Computed values

HSE06 gives MgGeP<sub>2</sub> (space group P-4m2) a volume per atom of 21.9 Å³ per atom.

HSE06 gives AlBO<sub>3</sub> (space group P2<sub>1</sub>/c) a calculated E<sub>g</sub> of 7.99 eV.

r2SCAN+rVV10 predicts that HgPdF4 (space group I4/mcm) has a ρ of 7.81 g/cm^3, a signed distance to the hull of all other phases (positive above) of 22 meV/atom and a cohesive energy E<sub>c</sub> of 2.98 eV atom⁻¹.

r2SCAN+rVV10 with independent particles and HSE06's gap, at long wavelengths predicts that Cu3Hg2S2Cl3 (space group C2/m) (gap: HSE06, wavelength: 589, thickness: 500) has a zero-frequency IPA refractive index n(0) of 2.40 and a Δn(ω→0) in the IPA of 0.239.

r²SCAN predicts that FePt2Ag (space group P4/mmm) has a ρ of 15.27 g/cm^3, a signed distance to the hull of all other phases (positive above) of 120 meV/atom, a cohesive energy E<sub>c</sub> of 4.84 eV atom⁻¹ and a total density of states (TDOS) at E<sub>F</sub> of 0.44 per eV per atom.

r2SCAN+rVV10 predicts that Rb<sub>3</sub>Sb<sub>7</sub> (space group R3) has a ρ of 3.84 g/cm^3 and a cohesive energy E<sub>c</sub> of 2.46 eV atom⁻¹.

G0W0 from r2SCAN, before the exciton gives YAlO3 (space group Pnma) a calculated fundamental gap from G0W0 without electron–hole interaction of 8.37 eV.

r2SCAN+U fit to orders, Monte Carlo predicts that KCo<sub>2</sub>F<sub>6</sub> (space group F-43m) (transition: Curie) has a Curie temperature from energy mapping of 304 K.